Simulation summary

Formula; Symmetry; Case; Method; Result
FeSiO3; C2/c; -; r2SCAN+U; "largest atomic magnetic moment 3.51 Bohr magnetons; magnetization 0.00 T; energy gain of the FM state over the most stable alternative spin configuration -1 meV per magnetic atom"
KThAsSe; R3m; -; DFT (r2SCAN); "crystallographic density Dx 5.55 g/cm^3; decomposition energy (negative if stable) 38 meV atom⁻¹; cohesive energy (E_coh) 4.63 eV atom⁻¹"
Cs2 Se4 Sn1 Zn1; C2/c; -; r2SCAN+rVV10; volume per atom 33.4 Å³ per atom
Tb2Ge2O7 (terbium digermanate); P1; -; r2SCAN+rVV10; "modulus of rigidity 46 GPa; Young's modulus E 123 GPa"
BiIn2O3F3; P21212; (001) surface; r2SCAN+rVV10; γ_surf 0.38 J m-2
Al1 Cs1 N5 Si2 Ta1; P3; -; r2SCAN+rVV10; formation energy -1.24 eV atom⁻¹
CsMgSb; P4/nmm; -; hybrid DFT (HSE06); theoretical Eg 1.35 eV
Cd3 K2 Te4; P-3m1; -; r2SCAN+rVV10; "modulus of rigidity 12 GPa; Young's modulus E 32 GPa"
Co2 Fe1 Ni2; Cmmm; -; DFT (r2SCAN); theoretical Eg 0.00 eV
KYZnTe3; Cmcm; neutral Te vacancy, Te-rich; r2SCAN+rVV10; formation enthalpy 2.83 eV
F5 K2 O1 Sb1; P4nc; -; hybrid DFT (HSE06); theoretical Eg 5.27 eV
(201)-oriented Cu1 La1 O3 surface; Im-3; -; DFT (r2SCAN); γ_surf 1.66 J m-2
As1 Ir1 Zr1; P6_3mc; -; DFT (r2SCAN); "modulus of rigidity 63 GPa; Young's modulus E 168 GPa"
Rb2SnSi3O9; P63/m; -; DFT (r2SCAN); bulk modulus 80 GPa
B4 Nb1 Th1; Cmmm; -; DFT (r2SCAN); bulk modulus 212 GPa
Co15 Ga16 Mo16; I-43m; -; DFT (r2SCAN); net spin moment 0.00 μB per atom